We ran DFT-r2SCAN on orthorhombic CuAlTiS₄ in Imma and found that its a is 6.977 angstrom, its b-axis lattice constant is 7.046 angstrom and its c lattice constant is 10.06 angstrom.

When monoclinic Nb₅Te in C2/m is calculated with DFT-r2SCAN, the a is 4.592 angstrom, the b-axis lattice constant is 13.76 angstrom and the c lattice constant is 3.512 angstrom.

We ran DFT-r2SCAN on orthorhombic Hg₃Zn₃S₄Se₂ in Pmm2 and found that its a is 4.014 angstrom, its b-axis lattice constant is 4.032 angstrom and its c lattice constant is 17.52 angstrom.

We ran r2SCAN+D3(BJ) on bromine incorporated on the sulfur sublattice (next to 2 Ti and 1 Zr) in monoclinic ordered Zr₀.₅Ti₀.₅S₂ in C2/m (1 in 24) and found that its a is 13.14 angstrom, its b-axis lattice constant is 3.552 angstrom, its c lattice constant is 6.154 angstrom, its avg. dopant–NN distance (3 neighbors) is 2.773 angstrom and its atomic volume change ΔΩ/Ω0 is 1.167 %.

When germanium incorporated on the gallium sublattice in monoclinic CsGaS₃ in P2₁/c (1 in 8) is calculated with DFT-r2SCAN, the a is 7.670 angstrom, the b-axis lattice constant is 12.62 angstrom, the c lattice constant is 6.501 angstrom, the avg. dopant–NN distance (4 neighbors) is 2.399 angstrom and the atomic volume change ΔΩ/Ω0 is 0.669 %.

We ran DFT-PBEsol on a (0001)-oriented film of HfPd₃ (about 12 Å thick) and found that its a is 5.585 angstrom, its mean nearest-neighbour (NN) spacing is 2.716 angstrom and its vertical distance between the top and bottom atoms is 9.145 angstrom.

When a (010) film of Au2Zn2Al (about 14 Å thick (on the ordered crystal's own axes)) is calculated with DFT-PBEsol, the a is 4.376 angstrom, the b-axis lattice constant is 5.280 angstrom, the mean nearest-neighbour (NN) spacing is 2.596 angstrom and the vertical distance between the top and bottom atoms is 12.59 angstrom.

When PdCuO2 in R-3m is calculated with DFT-r2SCAN (remark: doubtful: a missing or small moment may come from starting with too little spin, or none), the a is 2.928 angstrom, the c lattice constant is 17.92 angstrom, the mass density is 7.563 g/cm3, the mean nearest-neighbour (NN) spacing is 1.960 angstrom and the average distance d_avg from Cu to the 6 nearest atoms is 1.982 angstrom.

When rubidium incorporated on the potassium sublattice in orthorhombic KCaClBr₂ in Cmcm (1 in 6) is calculated with DFT-r2SCAN, the a is 4.261 angstrom, the b-axis lattice constant is 14.17 angstrom, the c lattice constant is 10.26 angstrom, the avg. dopant–NN distance (8 neighbors) is 3.422 angstrom and the atomic volume change ΔΩ/Ω0 is 0.987 %.

We ran DFT-r2SCAN on selenium incorporated on the tellurium sublattice in tetragonal ordered Cs₁.₅Rb₀.₅Te in P-4m2 (1 in 8) and found that its a is 6.227 angstrom, its c lattice constant is 8.804 angstrom, its avg. dopant–NN distance (8 neighbors) is 3.704 angstrom and its atomic volume change ΔΩ/Ω0 is -2.124 %.

When ruthenium incorporated on the iridium sublattice in monoclinic LaIrO₄ in P2₁/c (1 in 4) is calculated with DFT-r2SCAN, the a is 7.600 angstrom, the b-axis lattice constant is 5.588 angstrom, the c lattice constant is 7.676 angstrom, the avg. dopant–NN distance (6 neighbors) is 1.956 angstrom and the atomic volume change ΔΩ/Ω0 is 0.525 %.

We ran DFT-r2SCAN on silicon incorporated on the nitrogen sublattice (next to 4 Sc and 2 Y) in monoclinic YSc₆InN₈ in C2/m (1 in 16) and found that its a is 10.37 angstrom, its b-axis lattice constant is 4.641 angstrom, its c lattice constant is 9.295 angstrom, its avg. dopant–NN distance (6 neighbors) is 2.508 angstrom and its atomic volume change ΔΩ/Ω0 is 4.497 %.